Computed values

crystal; symmetry; case; method; calculated band-gap energy [eV]
lead titanate; P4mm, no. 99; biaxially strained by +3.6% in the (100) plane, cell otherwise fixed; DFT-HSE06; 2.87
CdSn₂CaO₄; Pm, no. 6; at 1.5 gigapascals; DFT-r2SCAN; 1.00